First-principles data

Within HSEsol, a free-standing 2D crystal of IrNiSe4 (space group C2/m) (N = 2 layers) is found to have a density of states within about 0.2 eV of the Fermi level of 0.424 states/eV per atom.